Calculated properties

an extra Ir atom in hydrogenated amorphous silicon carbide (SiC:H) with 42% H, charge +1, Fermi level at mid-gap, mean over cells' lowest sites / PBEsol on r2SCAN geometries (remark: not checked against measurements; the glass is a bond-switching model) / solution energy (against bulk Ir) 1.67 eV / solution energy (against a free Ir atom) -6.71 eV
coherent epitaxial Nb layer on clean c-TaN(100) / r2SCAN+rVV10 (remark: this method missed its lab check on wetting; includes a change of the substrate itself; a soft, vacancy-free slab, unlike the real crystal) / energy per atom to add monolayer 3 from the unstrained bulk metal -0.04 eV
ferroelectric orthorhombic hafnia, $\mathrm{C_{O}}$-$\mathrm{Mg_{Hf}}$, charge -1, at a 3-fold site of O, C1 symmetry, atom: the defect's C, with 1 O, 3 Hf and 1 Mg as neighbours / r²SCAN / on-site force constant (stiffest axis, with all other atoms held) 28.2 eV/Å² / on-site force constant (middle axis, with all other atoms held) 13.5 eV/Å² / on-site force constant (softest axis, with all other atoms held) 8.98 eV/Å²
a-InGaZnO (In:Ga:Zn = 2:1:2), Ga atom (bonded to 4 O; 1.58 Å from the defect) at an O vacancy (charge +2; the missing O was bonded to 2 In, 1 Ga and 1 Zn; nearest metals Ga at 1.6 Å, Zn at 2.1 Å, In at 2.6 Å, In at 2.8 Å and Zn at 3.4 Å) / r²SCAN (remark: such values missed their lab check; a learned potential made the glass) / quadrupole coupling C_Q of ⁷¹Ga 25.0 MHz / field-gradient asymmetry η 0.63
borophosphosilicate glass with three B and two P to 14 Si (modelled as Si28B6P4O75), reaction Si-O + HCl → Si-Cl + H-O of one molecule with one Si-O bond, at one 1.61 Å bond picked as typical, with the attacked Si bonded to 4 O, and the leaving O to 2 Si at an angle of 150° to the bond, with the molecule beside it, before it reacts / r2SCAN+rVV10 (remark: the glass is a bond-switching model) / Bader charge of the attacked Si 3.27 e / Bader charge of the leaving O -1.63 e / Bader charge of the molecule's Cl -0.35 e / Bader charge of the transferred H 0.35 e
Si on an Al site at the metastable structure of the coincident-site interface of θ-CuAl$_2$(001) (Al termination) with WC-type TaN(0001) (Ta termination), 1.08 nm² of interface per solute atom, surface cell ratio 3:15, relative rotation 15°, residual TaN strain 0.1% / -3.7% / RPBE (remark: the same calculation in r2SCAN missed its lab check; an idealized interface, with no sites tried inside the TaN; the clean interface may be only metastable; the fracture surfaces are metastable; the conductor would break within itself first) / Rice-Wang change in the work of separation per solute atom (negative if embrittling) (solute on the CuAl2 fracture surface) -0.33 eV
a-InGaZnO (In:Ga:Zn = 2:3:1), O atom (bonded to 3 In and 1 Ga; 2.51 Å from the defect) at an O vacancy holding two H (charge +2; as one H on metal and a hydroxyl; the missing O was bonded to 1 In and 2 Ga; nearest metals Ga at 1.9 Å, In at 2.1 Å, Ga at 2.5 Å, In at 3.1 Å and Ga at 3.5 Å) / r²SCAN (remark: such values missed their lab check; a learned potential made the glass) / quadrupole coupling C_Q of ¹⁷O -1.62 MHz / field-gradient asymmetry η 0.37
gas-phase dissociation InCl2(iPr-amd)⁻ → InCl(iPr-amd)⁻ + Cl, iPr-amd: N,N'-diisopropylacetamidinato / ωB97M-V//ωB97X-D3(BJ) (remark: not checked against measurements) / dissociation energy at 0 K 2.93 eV
bixbyite indium(III) oxide, $\mathrm{Si_{In}}$-$\mathrm{O_{i}}$, charge +1, C1 symmetry, local vibrational mode: the 3rd highest of 5 found about its light atoms, mainly a stretch of O-Si / HSE06 at r2SCAN's lattice (remark: its lab check passed, but had no case like this) / harmonic wavenumber 745 cm-1
oxygen vacancy near the a-Al$_2$O$_3$/a-InGaZnO$_4$ interface, in the amorphous Al$_2$O$_3$, 0.4 Å away from interface 2 / HSE (remark: one site in one model; a metastable level; includes a wider rearrangement of the stack; this method missed its lab check) / transition level above valence band of amorphous InGaZnO4 (+1/0) 2.18 eV
thermal ALD of Mo on Mo(111) using MoF$_6$ and HCOOH, doses: 10 Pa for 2 s then 100 Pa for 10 s, with 5 s purges / a mean-field microkinetic model on RPBE//rev-vdW-DF2 (worse than guessing on published processes) (remark: this model missed its lab check; saturation is unsure, as dense layers rebuild the surface; etching, with solid C favoured; that may be false, as this functional puts deposition too far uphill) / net Mo growth per cycle (200 °C) -190 atoms/nm²
CO adsorbed on Ru(0001) precovered with 11.8 F per nm², 1.02 nm² cell / optB88-vdW//rev-vdW-DF2 (remark: the same calculation in rev-vdW-DF2 missed its lab check on clean surfaces) / adsorption energy (negative if bound) -1.42 eV / change in adsorption energy from the clean surface (positive if weaker) 0.56 eV
wurtzite AlN co-doped with B (8.33% of cation sites) and Gd (8.33% of cation sites), cell relaxed to zero stress, single Al$_{40}$B$_4$Gd$_4$N$_{48}$ SQS, all units switched together via the layered hexagonal phase / LDA (remark: not checked against measurements) / switching barrier 253.7 meV per formula unit / energy of the reversed state relative to the start, with the dopants left in place -7.9 meV per formula unit
interstitial C at the Σ7 (321)[-111] symmetric tilt grain boundary in bcc W, GB coverage of one C atom per 0.38 nm², uniaxial strain along the GB normal at 0 K with no lateral strain, 60-site bicrystal supercell, shortest dimension 5.5 Å, 13 Å between GBs, zero strain at the solute-free bicrystal length, positive in tension / RPBE (remark: a rearranged structure's, as it has already given way in part) / normal stress (at 12% strain) 23.9 GPa / normal stress (at 15% strain) 26.3 GPa / normal stress (at 16.5% strain) 26.8 GPa / normal stress (at 18% strain) 23.2 GPa
CH$_2$C(C)NCCHN on Co/Si-terminated CoSi$_2$(110) / rev-vdW-DF2 / net Bader charge on the adsorbate -3.81 e / work function change on adsorption (one adsorbate per 1.21 nm²) -0.15 eV / highest harmonic wavenumber of the adsorbate 3010 cm-1
gaseous Mn(OH)(CO)3, name: tricarbonyl(hydroxo)manganese / binary-encounter-Bethe (BEB) theory on G0W0 levels//ωB97X-D3(BJ) (remark: not checked against measurements) / total electron-impact ionization cross section at 70 eV 14.5 Å² / total electron-impact ionization cross section at 100 eV 15.0 Å² / total electron-impact ionization cross section at 200 eV 13.1 Å² / total electron-impact ionization cross section at 500 eV 8.39 Å² / total electron-impact ionization cross section at 1000 eV 5.27 Å²